{"formula": "rutile germanium dioxide", "sg": "P42/mnm", "case": "Ge vacancy adjacent to H at an interstitial site (V_{Ge}–H_{i}), charge -2, spin 1/2, about Cs symmetry, nucleus: Ge with 6 O at 1.86 to 1.92 Å, 1.92 Å from the atom with the most spin", "xc": "DFT-HSE06", "⁷³Ge quadrupolar coupling constant [MHz]": 14.3, "quadrupole asymmetry parameter": 0.45, "Voronoi spin population of the atom [electrons]": -0.008, "integrated s spin density inside the atomic PAW sphere [electrons]": -0.004, "p-orbital spin population in the atom's PAW sphere [electrons]": -0.008, "atomic d spin population ρd (PAW sphere) [electrons]": -0.001}